Task: estimate the PBE+D3 result for N_O (site 3 of 3) in Mg4ZnO5 (R-3m) (1 in 20) (remark: doubtful: it includes the strain energy of another functional's geometry).
Answer: substitution energy E_sub 4.84 eV

Q: What does PBEsol give for Sb substituting for Si in Y3Si2I (P-3m1) (1 in 8)?
A: The substitution energy E_sub is -1.04 eV.

Q: What does PET-OMAD-S (machine-learned potential) give for Se_S (site 4 of 4) in 6R-TaS2 (1 in 16) (remark: doubtful: it includes the strain energy of another functional's geometry)?
A: The substitution energy E_sub is 0.54 eV.

Task: estimate the PBE result for Mg_In in InGaAl2O6 (R3) (1 in 4).
Answer: substitution energy E_sub -0.76 eV

Q: What does MACE-MPA-0 (machine-learned potential) give for S_P (site 1 of 4) in Al5P4As (R3m) (1 in 12)?
A: The substitution energy E_sub is -0.27 eV.

Q: What does r²SCAN+D3(BJ)-ATM give for O substituting for N (next to 1 Hf, 1 Ti and 4 Zr) in HfZr2Ti2N5 (Cm) (1 in 15) (remark: doubtful: it includes the strain energy of another functional's geometry)?
A: The substitution energy E_sub is -1.48 eV.

Task: estimate the PBE+D3(BJ) result for Rb_Cs in cubic perovskite CsCdF3 (1 in 8) (remark: doubtful: it includes the strain energy of another functional's geometry).
Answer: substitution energy E_sub 0.07 eV

Q: What does LDA give for Si substituting for P in CaCuP (P63/mmc) (1 in 8) (remark: doubtful: it includes the strain energy of another functional's geometry)?
A: The substitution energy E_sub is 1.48 eV.

Q: What does r²SCAN give for In_Cd in CdAl2SO3 (R-3m) (1 in 4)?
A: The substitution energy E_sub is 0.40 eV.

Task: estimate the SevenNet-0+D3(BJ) (machine-learned potential) result for I substituting for Te (3-fold site) in Sb4Se3Te3 (P-1) (1 in 9).
Answer: substitution energy E_sub -0.64 eV

Task: estimate the PBEsol result for S_N in Ti3CN2 (P-3m1) (1 in 8) (remark: doubtful: it includes the strain energy of another functional's geometry).
Answer: substitution energy E_sub 2.88 eV

Q: What does MACE-MPA-0 (machine-learned potential) give for Bi on a lattice site in hcp aluminium (1/48 substitution)?
A: The substitution energy E_sub is 1.50 eV.

Q: What does SevenNet-0 (machine-learned potential) give for Ba_K in KMgP (P4/nmm) (1 in 8)?
A: The substitution energy E_sub is -0.97 eV.

Task: estimate the r²SCAN+D3(BJ)-ATM result for Ga_Hf in Mg2GeHfO6 (R3) (1 in 4) (remark: doubtful: it includes the strain energy of another functional's geometry).
Answer: substitution energy E_sub 7.15 eV

Task: estimate the r²SCAN result for Zr_Hf in C15 HfZn2 (Fd-3m) (1 in 8) (remark: doubtful: it includes the strain energy of another functional's geometry).
Answer: substitution energy E_sub -0.22 eV

Task: estimate the PBE result for Mo_Bi in LiBiF6 (R-3) (1 in 4).
Answer: substitution energy E_sub -4.24 eV